Simulation summary

[ωB97X-D3(BJ)] transition state for gas-phase oxidative addition of SiH2Cl2 to Co(CO)3 to give Co(SiH2Cl)Cl(CO)3, via the spin-doublet route: imaginary frequency magnitude = 108 cm⁻¹, net charge of the first reactant fragment from Hirshfeld population analysis = 0.11 e, fragment spin population of reactant 1 = 1.05